At the r²SCAN+rVV10 level, La8Ir3AuTe4 (R-3m, no. 166) shows a heat of formation of -1.30 eV atom⁻¹.

According to r2SCAN, Sc2Co3Si5 (C2/c, no. 15) has a heat of formation of -0.68 eV atom⁻¹.

According to r²SCAN+rVV10, C14H14N2O4Zn (P-1, no. 2) has a heat of formation of -0.31 eV atom⁻¹.

According to r2SCAN, Ca3Mg2Al9 (Immm, no. 71) has a heat of formation of -0.21 eV atom⁻¹.